{"formula": "MgSnZn2O4", "sg": "Cm, no. 8", "case": "+4.5% [001] uniaxial strain, lateral dimensions fixed", "xc": "rev-vdW-DF2", "calculated band-gap energy [eV]": 0.87}
{"formula": "Ta3NbO10", "sg": "Pmm2, no. 25", "xc": "r2SCAN", "calculated Eg^dir [eV]": 2.910}
{"formula": "Li2CeYSe4", "sg": "C2/m, no. 12", "xc": "MACE-MPA-0 (machine-learned potential)", "VRH shear modulus G [GPa]": 15.79, "Hill-averaged Young's modulus [GPa]": 40.07}
{"formula": "In3GaSe4", "sg": "Cm, no. 8", "case": "+1.2% strain applied along the [010] axis", "xc": "LDA", "remark": "doubtful: the gap is so narrow that the bands may be crossed or inverted", "calculated band-gap energy [eV]": 0.08}
{"formula": "GaN", "measured": "electronic permittivity = 5.5, refractive index = 2.4 (hexagonal)", "xc": "r2SCAN", "lowest q = 0 optical phonon frequency ν_opt (minus sign if imaginary) [1/cm]": 142.4, "direction-averaged optical dielectric constant": 5.424, "directionally averaged long-wavelength refractive index": 2.329, "birefringence Δn (ne − no)": 0.034}
{"formula": "HfTaC2", "sg": "R-3m, no. 166", "xc": "PBE", "heat of formation [eV atom⁻¹]": -0.86}
{"formula": "CaSrSn2O6", "sg": "P4/mmm, no. 123", "case": "at 6 GPa", "xc": "PW91", "electron effective mass [mₑ]": 0.22}
{"formula": "Mn2SeTe", "sg": "P-6m2, no. 187", "xc": "SevenNet-l3i5 (machine-learned potential)", "remark": "without LO-TO splitting", "maximum zone-center phonon frequency (no LO-TO splitting) [1/cm]": 165}
{"formula": "Si3H", "case": "atomically thin sheet", "xc": "r2SCAN", "CBM depth below vacuum [eV]": 3.71}
{"formula": "Cu2ScAlO4", "sg": "P-3m1, no. 164", "xc": "r²SCAN+rVV10", "incompressibility [GPa]": 167}
{"formula": "Ag2CoSn", "sg": "P4/nmm, no. 129", "xc": "PET-OMat-S (machine-learned potential)", "remark": "without LO-TO splitting", "maximum zone-center phonon frequency (no LO-TO splitting) [1/cm]": 214}
{"formula": "normal spinel CoGa2O4", "case": "in the unit cell of MnGa2O4", "xc": "PBEsol", "electron effective mass [mₑ]": 0.34}
{"formula": "Pd3Ni4", "sg": "R3m, no. 160", "case": "spin polarization neglected", "xc": "PBEsol", "remark": "doubtful", "DOS within ~0.4 eV of EF [states/eV per atom]": 1.948}
{"formula": "B1 TiC", "xc": "r2SCAN", "DOS within ~0.2 eV of EF [states/eV per atom]": 0.127}
{"formula": "Al2PBi", "sg": "R3m, no. 160", "xc": "PBEsol", "heat of formation [eV atom⁻¹]": -0.11}
{"formula": "Hf4Se4TeS3", "case": "atomically thin sheet", "xc": "PBE", "remark": "doubtful", "ionization potential [eV]": 5.44}